crystal; symmetry; case; method; N adsorption energy (RPA) [eV]
LaRhIn5; P4/mmm; (001) surface, sites: 1; RPA, on RPBE's structures; 0.15
Hf3Zn11; Cmmm; (010) surface, sites: 1; RPA, on RPBE's structures; -0.74